Computed values

Calculations on CrW (Pm-3m) with DFT-LDA (remark: doubtful) yield a near-Fermi-level density of states (DOS, window half-width ≈ 0.4 eV) of 0.595 states/eV per atom, an isotropically averaged Drude plasma energy of 5.284 eV and a product of resistivity and electron mean free path, averaged over directions of 8.698 10⁻¹⁶ Ω m².